First-principles data

With r²SCAN+rVV10, we obtain for Cs₂NaBiBr₆ in Fm-3m, cubic a ΔE_f of -1.56 eV atom⁻¹.
Calculations on MgAl2O4 in I41/amd with DFT (r2SCAN) yield a ΔE_f of -3.17 eV atom⁻¹. In experiments on MgAl2O4 (spinel, Fd-3m), the formation enthalpy is -553 kcal/mol (298 K).
Calculations on CeIr₃B in Pm-3m, cubic with DFT (r2SCAN) yield a ΔE_f of -0.60 eV atom⁻¹.
Calculations on Ca₂C in P4₂/mnm, tetragonal with DFT (r2SCAN) yield a ΔE_f of 0.23 eV atom⁻¹.
With r²SCAN+rVV10, we obtain for Cs₅Li₆Sc₃₆In₂₇Te₇₄ in R3, rhombohedral a ΔE_f of -1.07 eV atom⁻¹.
With DFT (r2SCAN), we obtain for MnFe₄Co₆Si in Immm, orthorhombic a ΔE_f of -0.29 eV atom⁻¹.
Calculations on Mn3In3HfSbO12 in R3 with r²SCAN+U yield a ΔE_f of -2.20 eV atom⁻¹.
Calculations on PtSO4 in P42/m with DFT (r2SCAN) yield a ΔE_f of -0.98 eV atom⁻¹.
With DFT (r2SCAN), we obtain for Zr2InCSb in P3m1 a ΔE_f of -0.58 eV atom⁻¹.
With DFT (r2SCAN), we obtain for Ca₂As₂O₅ in Pnma, orthorhombic a ΔE_f of -2.36 eV atom⁻¹.
With DFT (r2SCAN), we obtain for Li₂SnO₃ in P3₁12, trigonal a ΔE_f of -2.05 eV atom⁻¹.
Calculations on Mg2Ni21B6 in Fm-3m with DFT (r2SCAN) yield a ΔE_f of -0.27 eV atom⁻¹.